Calculated properties

Compound; Space group; System; Theory; Result
Mn2Ga5; P4/mbm; -; r²SCAN; enthalpy of formation -0.15 eV atom⁻¹
AlMoO3; C2/c; -; r2SCAN+U; "phonon mean free path at 50% cumulative lattice thermal conductivity at 300 K (BTE, r2SCAN+U) 128.4 nm; four-phonon scattering fraction for heat-carrying modes at 300 K from the Boltzmann transport equation with r2SCAN+U 3.5 %"
tungsten tetrachloride; C2/m; -; HSE06; theoretical min. direct gap 1.19 eV
InZr4S8; R-3m; (0001) surface; r²SCAN; work function 4.30 eV
monoclinic yttrium niobate; -; -; rev-vdW-DF2; magnetic moment per atom 0.00 Bohr magnetons per atom
HgSiSb2; I-42d; -; r2SCAN+rVV10; magnetic moment per atom 0.00 Bohr magnetons per atom
monoclinic aluminium niobate; -; -; DD-RSH-CAM with spin-orbit coupling; theoretical energy band gap 6.64 eV
InGaS3; P61; -; r2SCANh; magnetic moment per atom 0.00 Bohr magnetons per atom
Zn2GeSiAs4; I-4; -; HSE06; theoretical energy band gap 1.42 eV
Ba2Sn3O8; P6_3mc; -; r²SCAN; cell volume per atom 16.9 Å³/atom
Gd3AlO6; P-1; -; HSE06, on the structure from r2SCAN; high-frequency dielectric constant (HSE06) 3.86
Ti2Co12P7; P-6; -; r²SCAN; magnetic moment per atom 0.35 Bohr magnetons per atom